conversion of MoO(NH2)Cl2* and H* to MoO(NH2)Cl* and HCl* on the mixed Mo–N termination of β-Mo2N(001)
functional: rev-vdW-DF2
remark: this method puts whole depositions too far uphill
energy change of the surface reaction, each species adsorbed on its own: 2.27 eV

alpha-AlF3 (01-12), 6-fold coordinated site, ligand transfer F* + SiCl4 → Cl* + SiFCl3, which hands Cl to a top Al atom (originally bonded to 6 F; already with 1 Cl in place of as many F), lateral cell area of 1.92 nm²
functional: RPBE//r2SCAN+rVV10
remark: not checked against measurements; the product has a lower form
ΔE (separated reactants → separated products): 1.28 eV
desorption energy of the product molecule: 0.07 eV

decomposition of surface-bound CH3N to surface-bound CH2N and hydrogen adatom on W(110)
functional: r2SCAN+rVV10//rev-vdW-DF2
remark: not checked against measurements
energy change of the surface reaction, each species adsorbed on its own: -0.30 eV

clean Mo(110), reaction MoO2Cl2 → MoO2Cl* + Cl* at a full inhibitor layer of trichloro(propyl)silane (bound by Si(nPr)Cl3 → SiC3H7* + 3 Cl*; 2.0 per nm²), lateral cell area: 1.54 nm²
functional: rev-vdW-DF2//r2SCAN+rVV10
remark: not checked against measurements; the inhibitors move aside, over an unknown barrier
reaction energy from the separated reactants to the adsorbed products: -1.24 eV

reaction Zn(C2H5)(acac)* → Zn(acac)* + C2H5* on Rh(111), acac: acetylacetonate
functional: rev-vdW-DF2
remark: this method puts whole depositions too far uphill
energy change of the surface reaction, each species adsorbed on its own: -0.16 eV

clean Ru(0001), reaction Hf(NMe2)4 → Hf(NMe2)3* + NMe2* (Hf(NMe2)4 = tetrakis(dimethylamido)hafnium), lateral cell area: 1.01 nm²
functional: RPBE//r2SCAN+rVV10
remark: not checked against measurements
reaction energy from the separated reactants to the adsorbed products: 0.33 eV

amorphous HfO2 with 6.7 OH/nm², reaction [C5H7O2]* + Hf(OtBu)4 → OtBu* + [C5H7O2]Hf(OtBu)3* (Hf(OtBu)4 = tetrakis(tert-butoxo)hafnium) at a full inhibitor layer of acetylacetone (enol) (bound by Hacac + OH* → C5H7O2* + H2O; 3.3 per nm²), lateral cell area: 1.19 nm²
functional: rev-vdW-DF2//r2SCAN+rVV10
remark: not checked against measurements; a product has no bond to the surface, and might desorb; one patch of a glass that a learned potential made
reaction energy from the separated reactants to the adsorbed products: -0.73 eV

the reaction AlH2(N(CH3)2)* → AlH2* + N(CH3)2* on Al-terminated Al3Ta(110)
functional: RPBE//rev-vdW-DF2
remark: this method puts whole depositions too far uphill
energy change of the surface reaction, each species adsorbed on its own: 0.48 eV

the reaction Al(N(CH3)2)3Br* → Al(N(CH3)2)3* + Br* on Al-terminated γ-TiAl(110)
functional: r2SCAN+rVV10//rev-vdW-DF2
remark: this method puts whole depositions too far uphill; the slab's lower magnetic state isn't used
energy change of the surface reaction, each species adsorbed on its own: 0.02 eV

silicon-rich hydrogenated amorphous silicon nitride (SiN:H) with 13% H (modelled as Si52N56H16), reaction Si-N + H2O → Si-OH + H-N of one molecule with one Si-N bond, at one 1.78 Å bond picked for a low transition state, with the attacked Si bonded to 3 N and 1 Si, and the leaving N to 3 Si at angles of 103° and 113° to the bond
functional: r2SCAN+rVV10
remark: this method missed its lab check on reaction energies; the glass is a bond-switching model
Δ_rE relative to the infinitely separated molecule and glass, negative if exoergic: -0.96 eV

a-InGaZnO4 surface, no adsorbates, etch step *Ga + *OH + HBr(g) → *Ga-Br + H2O(g) (HBr turning OH into H2O, with its Br going to Ga; once the site has reacted with 1 HBr), lateral cell area of 1.16 nm²
functional: rev-vdW-DF2//r2SCAN+rVV10
remark: not checked against measurements; one patch of a glass that a learned potential made; other bonds change too
energy of the separated products relative to the separated reactants, at the most favourable site found: -0.88 eV

amorphous Si3N4 with 4.3 NH2 and 4.3 NH per 100 Å² of surface, reaction N-H* + HfCl4 → N-HfCl3* + HCl at a full inhibitor layer of pivalic acid (bound by tBuCOOH + NH2* → C5H9O2* + NH3; 3.4 per nm²), less one molecule per cell,, lateral cell area: 1.16 nm²
functional: optB88-vdW//r2SCAN+rVV10
remark: not checked against measurements; its edge-sharing tetrahedra may be unusually reactive; one patch of a glass that a learned potential made; the slab has a lower form
reaction energy between isolated reactants and isolated products: 0.42 eV

Si(111), with one H on each top Si atom, etch step (*Si)SiF3 → *SiF + SiF2(g) (SiF2 leaving; once the site has reacted with 2 HF), 1.15 nm² cell
functional: HSE06-D3(BJ)//r2SCAN+rVV10 with a CCSD(T) cluster correction
remark: not checked against measurements
reaction energy with the products still adsorbed: 1.62 eV

fluorinated α-Al2O3(0001) with 15.3 F/nm², ligand transfer F* + BCl3 → Cl* + BFCl2, which hands Cl to a top Al atom (originally bonded to 3 O and 3 F; already with 2 Cl in place of as many F), lateral cell area of 1.37 nm²
functional: rev-vdW-DF2//r2SCAN+rVV10
remark: not checked against measurements; a state may be metastable
ΔE (separated reactants → separated products, most stable surface structure found): 0.80 eV

bond-breaking step that turns adsorbed CoH(PF3)2 into adsorbed Co(PF3)2 plus hydrogen adatom on Al/Co-terminated CoAl(110)
functional: r2SCAN+rVV10//rev-vdW-DF2
remark: this method puts whole depositions too far uphill; the slab's lower magnetic state isn't used
energy change of the surface reaction, each species adsorbed on its own: -0.22 eV

amorphous SiO2 with 4.1 OH per nm², reaction O-H* + O-ZnMe* → (O)2Zn* + CH4 (later ligand exchange; following O-H* + ZnMe2 → O-ZnMe* + CH4; the grafted Zn is bonded to one O of the surface), 1.45 nm² cell
functional: ωB97M-V//r2SCAN+rVV10 with a CCSD(T) cluster correction
remark: not checked against measurements; may be largely strain; one patch of a glass that a learned potential made
energy of reaction to the separated products: 0.07 eV
ΔE_r to the adsorbed product state, prior to desorption: -0.12 eV
desorption energy E_des (gaseous product): 0.19 eV

reaction Si(CH3)(OC(CH3)(CHC(CH3)(O)))* → acac* + SiCH3* on Cu(111), acac: acetylacetonate
functional: r2SCAN+rVV10//rev-vdW-DF2
remark: not checked against measurements
energy change of the surface reaction, each species adsorbed on its own: 0.39 eV

surface reaction BH2OC(CH3)(CHC(CH3)(O))_ads → acac_ads + BH2_ads on Ir(211), acac: acetylacetonate
functional: r2SCAN+rVV10//rev-vdW-DF2
remark: not checked against measurements; a bond is so stretched that an adsorbate may be little more than its pieces
energy change of the surface reaction, each species adsorbed on its own: -0.28 eV

bond scission in adsorbed CHNH yielding CNH* + H* on the Si/Ti-terminated (131) plane of the C54 polymorph of TiSi2 (Miller indices for a < b < c)
functional: optB88-vdW//rev-vdW-DF2
remark: not checked against measurements
energy change of the surface reaction, each species adsorbed on its own: 0.42 eV

reaction CNH* → NH* + C* on Si-terminated hexagonal MoSi2(10-11)
functional: optB88-vdW//rev-vdW-DF2
remark: not checked against measurements
energy change of the surface reaction, each species adsorbed on its own: -0.61 eV

otherwise hydrogen-covered germanium (110) surface, reaction GeH3* → GeH* + H2(g) (elimination from an adsorbed fragment; the group's H leaves with one of its own H atoms) at two bonded surface atoms (Ge-GeH3 and Ge-H), 1.36 nm² slab cell
functional: ωB97M-V//r2SCAN+rVV10
remark: not checked against measurements; the surface rearranged as it relaxed
energy of reaction to the separated products: 1.61 eV
ΔE_r to the adsorbed product state, prior to desorption: 1.43 eV
desorption energy E_des (gaseous product): 0.18 eV

Cl-covered Nb(110) (3.3 Cl atoms per nm² on the terrace), etch step *NbOCl + *Cl → NbOCl2(g) (the Nb is an adatom, and takes Cl from the terrace), lateral cell area of 1.23 nm²
functional: r2SCAN+rVV10
remark: not checked against measurements
reaction energy with the products still adsorbed: 0.50 eV
E(adsorbed product, lowest form found) − E(reactant state): 0.37 eV

the reaction SiCl2OCH(CH2N(CH3)2)(CH3)* → dmap* + SiCl2* on Ni/Si-terminated NiSi(111), dmap: 1-dimethylamino-2-propoxide
functional: r2SCAN+rVV10//rev-vdW-DF2
remark: not checked against measurements
energy change of the surface reaction, each species adsorbed on its own: -0.31 eV

the reaction Al(Me-amd)I* → Al(Me-amd)* + I* on Al/Rh-terminated RhAl(110), Me-amd: N,N'-dimethylacetamidinate
functional: optB88-vdW//rev-vdW-DF2
remark: this method puts whole depositions too far uphill; a pose with a barely broken bond is lower
energy change of the surface reaction, each species adsorbed on its own: -0.31 eV

clean Co(0001), reaction SiMe2(NMe2)2 → C6H17N2Si* + H* (by C-H scission; SiMe2(NMe2)2 = bis(dimethylamino)dimethylsilane), lateral cell area: 0.84 nm²
functional: RPBE//r2SCAN+rVV10
remark: not checked against measurements
reaction energy with the products still adsorbed and the surface annealed, referenced to the separated reactants: 1.26 eV

SiCl* → Cl* + Si* on Si-terminated tetragonal WSi2(112)
functional: RPBE//rev-vdW-DF2
remark: not checked against measurements
energy change of the surface reaction, each species adsorbed on its own: -0.59 eV

scission of chemisorbed Ta(CH2) into adsorbed Ta and adsorbed CH2 on Si-terminated TaSi2(10-12)
functional: rev-vdW-DF2
remark: this method puts whole depositions too far uphill; the surface itself rearranges
energy change of the surface reaction, each species adsorbed on its own: 0.31 eV

the reaction cyclo[CH(SiCl)CHCHCHCH]* → (Cp)* + SiCl* on Si-terminated IrSi(011) (axes b < a < c)
functional: optB88-vdW//rev-vdW-DF2
remark: not checked against measurements
energy change of the surface reaction, each species adsorbed on its own: 0.29 eV

dissociation of adsorbed PH into adsorbed H and P on Al-terminated θ-CuAl2(001)
functional: RPBE//rev-vdW-DF2
remark: not checked against measurements
energy change of the surface reaction, each species adsorbed on its own: -0.40 eV

scission of chemisorbed Ru(CO) into adsorbed Ru and adsorbed CO on Al-terminated RuAl(100)
functional: rev-vdW-DF2
remark: this method puts whole depositions too far uphill
energy change of the surface reaction, each species adsorbed on its own: 1.42 eV

borophosphosilicate glass with three B and two P to 14 Si (modelled as Si28B6P4O75), reaction Si-O + H2 → Si-H + H-O of one molecule with one Si-O bond, lowest found in a search over such bonds
functional: rev-vdW-DF2 on r2SCAN+rVV10 geometries
remark: the same calculation in r2SCAN+rVV10 missed its lab check on reaction energies; the glass is a bond-switching model; includes a lasting rearrangement of the glass
Δ_rE relative to the infinitely separated molecule and glass, negative if exoergic: 0.45 eV

organosilicate glass (SiCOH) with two methyl groups to three Si (modelled as Si27C18O45H54), reaction Si-CH3 + NH3 → Si-NH2 + CH4 of one molecule with one Si-CH3 bond, at one 1.83 Å bond picked as typical, with the attacked Si bonded to 3 O and 1 C, and the leaving C to 3 H and 1 Si at angles of 108°, 111° and 113° to the bond
functional: PBE0-D3(BJ) on r2SCAN+rVV10 geometries
remark: the same calculation in r2SCAN+rVV10 missed its lab check on reaction energies; the glass is a bond-switching model
reaction energy (relative to the gas-phase molecule and pristine glass, by-product in the gas phase, negative if exothermic): -0.73 eV